Simulation summary

formula	space group	case	theory	remark	result
Al4PAs2Sb	R3m	under an applied pressure of 3 GPa	GFN1-xTB (tight binding)	-	volume per atom 21 Å3/atom
InAl2PAs2	Cm	-	PET-OMat-S (machine-learned potential)	without LO-TO splitting	highest optical phonon frequency at Γ 402 cm-1
Al2C	P6_3/mmc	-	HSE06+D3(BJ)	-	softest optical mode frequency at q = 0 (negative if unstable) 78.91 cm-1
Ca3SSe2	P-3m1	-	DFT-PBEsol	-	direction-averaged hole mass mh (harmonic mean) 0.422 m0; G_VRH 37.01 GPa; E_Hill 90.72 GPa; C11 101.7 GPa; C12 28.16 GPa
TiNiGa	I4mm	-	r2SCAN+rVV10	-	DOS within ~0.2 eV of EF 0.856 states/eV per atom; Fermi-surface average of vF 2.789 10⁵ m/s; isotropically averaged Drude plasma energy 3.947 eV; Drude plasma frequency for light polarized in the basal plane 3.588 eV; c-axis unscreened plasma energy 4.582 eV; orientation-averaged ρλ product 11.77 10⁻¹⁶ Ω m²
Cu2In2Sn	P-3m1	-	DFT-PBEsol	-	B0 71 GPa
CuAuV2O6	R3	-	DFT-r2SCAN	doubtful: it relaxed to a cell whose proportions differ from the given one's by over 8%	conduction-band effective mass 2.75 m0
PtPdNi2Si2	P4mm	-	PET-OMat-S (machine-learned potential)	-	G_VRH 63.14 GPa; E_Hill 170.9 GPa; C11 236.6 GPa; C12 172.3 GPa; C13 150.7 GPa; C33 344.5 GPa